Calculated properties

thallium protactinium oxide TlPaO₃ (Pm-3m) by r2SCAN meta-GGA -> ΔE_f -2.9 eV per atom
BaIr2B2 (I4/mmm), (001) surface by r2SCAN+rVV10 -> surface energy per unit area 1.1 J/m^2
intermetallic CoNi₃Pt₂ (Pm) by r2SCAN meta-GGA -> largest local moment 2.08 μ_B, volume magnetization μ_0M 0.79 T, magnitude of the spin polarisation of the Fermi-level density of states 62 %, lowest energy among non-FM spin configurations, referenced to FM 26 meV per magnetic atom
Ag₁₀Ge₄HfRa₅S₂₀ (I222) by HSE06 hybrid DFT -> calculated electronic band gap 1.7 eV
strontium oxide SrO (P6₃/mmc) by HSE06 hybrid DFT -> calculated electronic band gap 4.7 eV [expt.: SrO (Fm-3m): band gap = 5.8 eV]
copper selenide Cu₂Se₃ (C2) by r2SCAN+rVV10 -> magnetic moment per atom 0.0 μB per atom
intermetallic TiV₄W₈Hg₂ (C2/m) by DFT (PBEsol) -> ΔE_f -0.1 eV per atom
AsO (P2₁/c) by HSE06 hybrid DFT -> calculated electronic band gap 1.1 eV
CsMoReO7 (Cmc21) by r2SCAN+U+rVV10 -> modulus of rigidity 16 GPa, elastic modulus 43 GPa
tin silicide SnSi₅ (C2/m) by r2SCAN+rVV10 -> average volume per atom 22 Å3/atom
BaTb2O4 (Cmcm) by r2SCAN meta-GGA -> average volume per atom 16 Å3/atom
In₂LuNaSc₂Se₆ (Cmcm) by r2SCAN+rVV10 -> average volume per atom 25 Å3/atom
iron cobalt silicide Fe₆Co₅Si (Imm2) by r2SCAN meta-GGA -> largest local moment 3.06 μ_B, volume magnetization μ_0M 2.14 T, magnitude of the spin polarisation of the Fermi-level density of states 61 %, lowest energy among non-FM spin configurations, referenced to FM 185 meV per magnetic atom
Ag₉AlRu₁₀Sc₁₀Zr₅ (I4) by r2SCAN meta-GGA -> modulus of rigidity 62 GPa, elastic modulus 161 GPa
CLaP₂V₂ (P4/mmm) by r2SCAN meta-GGA -> bulk modulus B 151 GPa
F₂O₂Te (P2₁/c) by r2SCAN+D4 -> magnetic moment per atom 0.0 μB per atom
Na₃O₃Sb (I-43m) by HSE06 hybrid DFT -> calculated smallest direct band-gap energy E_g,dir 4.12 eV, calculated electronic band gap E_g with SOC included 4.03 eV
Hf₂LiMg₂N₆Ta (Fddd) by r2SCAN meta-GGA -> bulk modulus B 189 GPa
As₃Cs₅O₁₀ (C2/c) by DD-r2SCANH with spin-orbit coupling -> DD-r²SCANH E_g(min. direct) − E_g(fundamental) 0.01 eV
InO₅SY₃ (R3m) by HSE06 hybrid DFT -> ΔE_f -3.0 eV per atom
potassium manganese oxide KMnO₄ (Pnma), compare: mixture by LDA against the same mixture relaxed again -> LDA decomposition energy (compound minus competing-phase mixture) -214 meV per atom
InNa₂O₈P₂Rb (P-3) by r2SCAN+rVV10 -> ΔE_f -2.4 eV per atom
rubidium niobium molybdenum oxide RbNb₃Mo₂O₁₄ (R-3m) by HSE06 hybrid DFT -> calculated electronic band gap 3.6 eV
CaPd3O7 (R-3) by r2SCAN+rVV10 -> average volume per atom 13 Å3/atom
barium iron tantalum oxide Ba₃Fe₂Ta₆O₂₁ (C2/c) by r2SCAN+U -> modulus of rigidity 78 GPa, elastic modulus 197 GPa
Hf2Os3Si (P63/mmc) by r2SCAN meta-GGA -> magnetic moment per atom 0.0 μB per atom
AlGeTe (P3m1) by HSE06 hybrid DFT -> calculated electronic band gap 1.2 eV
lithium cobalt oxide LiCo₃O₆ (C2/m) by r2SCAN meta-GGA -> theoretical density 4.77 g/cc, energy relative to the most stable decomposition products 51 meV per atom, cohesive energy 4.63 eV per atom
barium zinc oxide Ba₄ZnO (Cmcm) by r2SCAN meta-GGA -> average volume per atom 45 Å3/atom
intermetallic Ba₂AgIn₇ (P-4m2) by r2SCAN+rVV10 -> average volume per atom 29 Å3/atom
HgTa4S8 (P63/mmc) by r2SCAN meta-GGA -> average volume per atom 20 Å3/atom
Pt14Te25 (Cm) by r2SCAN+D4 -> magnetic moment per atom 0.0 μB per atom